| Formula | Symmetry | Method | Calculated E_g (direct) [eV] |
|---|---|---|---|
| BiWSbO6 | C2, monoclinic | HSE06 hybrid DFT | 2.51 |